First-principles data

HSE06 hybrid DFT gives P on Si's site with added H near the interface of HfO2/SiO2 on Si0.75Ge0.25(001) strained to Si (interface 1 (upper (001) face of Si₀.₇₅Ge₀.₂₅ under SiO₂), 3.1 Å into Si₀.₇₅Ge₀.₂₅) (remark: one site in one model; a metastable level; the passivant doesn't stay bonded at the defect; its depth differs with its charge; this method missed its lab check) a transition level above valence band of Si0.75Ge0.25 (+2/+1) of 0.15 eV. HISS gives H_i near the SiO₂/Si₀.₇₅Ge₀.₂₅(001) interface, Si₀.₇₅Ge₀.₂₅ coherently strained to Si (distance from interface 2 6.8 Å into Si₀.₇₅Ge₀.₂₅, charge +1 structure bonded to 1 Ge + 1 Si, charge -1 structure bonded to 1 Si) (remark: one site in one model; a metastable level in HSE06; its depth differs with its charge; the same calculation in HSE06 missed its lab check) a transition level above valence band of Si0.75Ge0.25 (0/-1) of 0.55 eV. r2SCAN meta-GGA predicts that V_Si near the interface of a pseudomorphic Si₀.₇₅Ge₀.₂₅ epilayer on Si(001) (2.1-Å depth into Si₀.₇₅Ge₀.₂₅ relative to interface 1, bonded to 4 Si atoms) (remark: one site in one model; one charge is only metastable; a nearby site is lower; a lower state of another sort isn't counted; the same calculation in HSE06 missed its lab check) has a transition level above valence band of Si0.75Ge0.25 (+2/+1) of -0.28 eV and a transition level above valence band of Si0.75Ge0.25 (+1/0) of -0.25 eV.